Crystal; Space group; System; Method; Remark; Result
orthorhombic ordered Ga0.4Al0.6; Immm; neutral antisite Al on the Ga sublattice, 35-atom supercell, Al-rich conditions; SevenNet-l3i5 (machine-learned potential); doubtful: it relaxed to a cell whose proportions differ from the given one's by over 8%; formation energy 0.0 eV
tetragonal Fe2Co3; I4/mmm; (001) facet, 14.2-Å-thick slab; GGA-PBE; -; work function 4.1 eV
cubic Sr2CoH6; Fm-3m; Sb-on-Sr substitution, 1-in-8 replacement; GGA-PBE; -; density of states within about 0.4 eV of the Fermi level 0.123 states/eV per atom
orthorhombic CdCoF4; Cmmm; (010) facet, 6.9-Å-thick slab; GGA-PBEsol; -; largest spin moment on one atom 2.670 μB
tetragonal PbSnO2; P4/nmm; -; PBE0@PBE; -; theoretical smallest direct gap 3.043 eV
trigonal Al5GaN6; P31m; neutral N monovacancy (site 2 of 3), 36-atom host supercell; GGA-PBEsol; -; "mean outward shift of the defect site's first shell of neighbours -0.027 Å; largest shift of a host atom 0.047 Å"
Zn7Hg2S3Te6; Cm; -; r²SCAN; -; "mean distance from Hg to its 4 nearest neighbours 2.728 Å; mean distance from Zn to its 4 nearest neighbours 2.563 Å"
KInSn; F-43m; neutral K-on-In antisite, 24-atom cell; GGA-PBE; -; "mean outward shift of the defect site's first shell of neighbours 0.150 Å; largest shift of a host atom 0.150 Å"